{"formula": "Rb4Ca3CdCl12", "sg": "Im-3m", "xc": "DFT-LDA", "remark": "doubtful", "orientationally averaged effective hole mass (harmonic average) [m_0]": 1.481}
{"formula": "Ti3Se4Te2", "sg": "P-3m1", "case": "P substituting for Te, 1 in 8", "xc": "optB88-vdW", "near-Fermi-level density of states (DOS, window half-width ≈ 0.4 eV) [states/eV per atom]": 0.395}
{"formula": "monoclinic SbVSe4", "sg": "P2/m", "case": "two-dimensional structure, 1-layer-thick film", "xc": "PBE+D3(BJ)", "cleavage energy [J m-2]": 0.50}
{"formula": "rhombohedral CaBaF4", "sg": "R-3m", "case": "(11-20) surface plane, 6.3 Å slab", "xc": "DFT (PBE)", "EA [eV]": 0.99}
{"formula": "trigonal AlGa2P2As", "sg": "P3m1", "case": "(11-20) surface plane, 5.9 Å slab", "xc": "DFT (PBE)", "average nearest-neighbor distance ⟨dNN⟩ [Å]": 2.380, "slab thickness between the outermost nuclei [Å]": 4.588, "smallest interatomic separation [Å]": 2.337}
{"formula": "cubic BN (boron nitride)", "sg": "F-43m", "case": "(110) surface plane, 3.8 Å slab", "xc": "HSE06@PBE", "EA [eV]": 5.21, "experiment": "BN (cubic, F-43m): electron affinity -0.3 eV"}
{"formula": "monoclinic Ga8Se7S", "sg": "Cm", "case": "Ge dopant on a Ga site (GeGa) (site 2 of 8), 1 out of 16", "xc": "DFT-LDA", "remark": "doubtful: it includes the strain energy of another functional's geometry", "substitution energy E_sub [eV]": 1.65}
{"formula": "monoclinic Ga2InAs2Sb", "sg": "Cm", "case": "Zn dopant on a Ga site (ZnGa), at a (001) biaxial strain of -1% (ordered structure's axes), site fraction 1/10", "xc": "MACE-MPA-0 (machine-learned potential)", "substitution energy E_sub [eV]": 0.02}
{"formula": "rhombohedral Tl2O (thallium(I) oxide)", "sg": "R-3m", "case": "two-dimensional structure, 1-layer-thick film", "xc": "PBE+D3(BJ)", "calculated bandgap [eV]": 0.96}
{"formula": "rock-salt vanadium carbide", "sg": "Fm-3m", "case": "(001) surface plane, 4.1 Å slab", "xc": "DFT (PBEsol)", "surface energy σ [J m-2]": 1.68, "experiment": "VC (Fm-3m): mean surface energy 1.35 J/m²"}
{"formula": "rhombohedral GeIn2Te4", "sg": "R3m", "case": "Br dopant on a Te site (BrTe) (next to 3 Ge and 3 In), 6.25% Br-doped", "xc": "r²SCAN+rVV10", "lattice parameter along the a axis [Å]": 4.211, "unit-cell edge length c [Å]": 41.30, "mean distance between the dopant and its 6 nearest neighbours [Å]": 3.180, "ΔV/V (per-atom volumes) [%]": 0.923}
{"formula": "orthorhombic Al2GaAsSb2", "sg": "Imm2", "xc": "r²SCAN+D3(BJ)", "remark": "doubtful: it includes the strain energy of another functional's geometry", "formation energy per atom [eV/atom]": -0.29}
{"formula": "monoclinic Al3Ga2Sb5", "sg": "Cm", "case": "neutral Sb vacancy defect (VSb) (site 2 of 5), 30-atom supercell, referenced to the pure elements", "xc": "WC", "remark": "doubtful: it includes the strain energy of another functional's geometry", "defect formation energy [eV]": 3.41}
{"formula": "ThReB4", "sg": "Cmmm", "case": "(010) surface, 4.8 Å film", "xc": "DFT (PBEsol)", "workfunction [eV]": 3.30}
{"formula": "cubic Mn12Si3Ge", "sg": "Pm-3m", "xc": "DFT (r2SCAN)", "remark": "doubtful", "energy of mixing ΔE_mix (reference states: Mn3Si and Mn3Ge, both in space group Fm-3m) [meV per atom]": 4.027}
{"formula": "SnGe3C4", "case": "two-dimensional structure", "xc": "PBE+D3(BJ)", "remark": "doubtful: the cell and its end members may not have kept one structure", "enthalpy of mixing from the two-dimensional end members GeC and SnC of the same structure type [meV per atom]": 37.81}
{"formula": "Al2InP2As", "sg": "Cm", "xc": "GFN1-xTB (tight binding)", "shear modulus (VRH average) [GPa]": 27.81, "Hill-averaged Young's modulus [GPa]": 73.20, "maximum zone-centre vibrational frequency of the computational cell [cm^-1]": 405.7, "energy of mixing ΔE_mix (reference states: In3P2As and Al3P2As, both in space group Cm) [meV per atom]": -189.2}
{"formula": "monoclinic Nb4C4N", "sg": "Cm", "xc": "PET-OMAD-S (machine-learned potential)", "cell volume per atom [A^3/atom]": 11.7}
{"formula": "orthorhombic barium hydride", "case": "Sr dopant on a Ba site (SrBa), 1 out of 8", "xc": "DFT (PBEsol)", "calculated maximum bandgap in the neighbourhood of the Fermi energy [eV]": 2.477, "calculated energy gap between occupied and unoccupied states [eV]": 2.477}
{"formula": "tetragonal Al3AsSb2", "sg": "P-4m2", "case": "neutral Sb vacancy defect (VSb) (site 3 of 3), supercell of 24 atoms", "xc": "DFT (PBE)", "remark": "doubtful", "net spin magnetisation per cell [μ_B]": 0.333, "largest local magnetic moment (spin contribution) [μ_B]": 0.019}
{"formula": "MgGaAl14", "sg": "R-3m", "xc": "DFT-LDA", "near-Fermi-level density of states (DOS, window half-width ≈ 0.4 eV) [states/eV per atom]": 0.369, "maximum zone-centre vibrational frequency of the computational cell [cm^-1]": 267.6}
{"formula": "trigonal CeOS", "sg": "P3m1", "case": "neutral Ce vacancy defect (VCe) (4-fold site), supercell of 36 atoms", "xc": "PBE0", "calculated maximum bandgap in the neighbourhood of the Fermi energy [eV]": 1.758, "calculated energy gap between occupied and unoccupied states [eV]": 1.758}
{"formula": "orthorhombic RhRu2", "sg": "Cmcm", "case": "(001) surface plane, 6.4 Å slab", "xc": "DFT (r2SCAN)", "workfunction [eV]": 5.10}
{"formula": "InN (indium nitride)", "case": "(10-10) surface plane, 9.3 Å slab", "xc": "HSEsol", "EA [eV]": 4.78, "experiment": "InN (P63mc): electron affinity 5.7 eV"}
{"formula": "rhombohedral Zn2SSe", "sg": "R3m", "case": "(11-20) surface plane, 3.9 Å slab", "xc": "TPSS", "calculated Eg (direct) [eV]": 2.890}
{"formula": "rhombohedral HgZnSSe", "sg": "R3m", "xc": "Stillinger-Weber (force field)", "cell volume per atom [A^3/atom]": 24.0}
{"formula": "trigonal Zr3CN2", "sg": "P-3m1", "case": "(10-10) surface plane, 11.3 Å slab", "xc": "DFT (PBEsol)", "workfunction [eV]": 3.56}
{"formula": "rhombohedral BiSb (bismuth antimonide)", "sg": "R3m", "case": "(11-20) surface plane, 6.6 Å slab", "xc": "TPSS", "remark": "doubtful: it includes the strain energy of another functional's geometry", "surface energy σ [J m-2]": 0.43}
{"formula": "rhombohedral NbTaLi2O6", "sg": "R3", "case": "neutral Li vacancy defect (VLi) (site 2 of 2), supercell of 40 atoms", "xc": "DFT (PBEsol)", "average outward relaxation of the first-neighbor shell around the defect [Å]": 0.109, "max. displacement of host atoms [Å]": 0.144}
{"formula": "trigonal Al2YN3", "sg": "P-3m1", "case": "(10-10) surface plane, 13.4 Å slab", "xc": "DFT (PBEsol)", "EA [eV]": 2.09}
{"formula": "spinel CdGa2O4", "sg": "Fd-3m", "xc": "DFT (PBEsol)", "εs": 11.6}
{"formula": "rhombohedral B2CSe", "sg": "R3m", "xc": "rev-vdW-DF2", "remark": "doubtful", "average electron effective mass [m_0]": 0.51}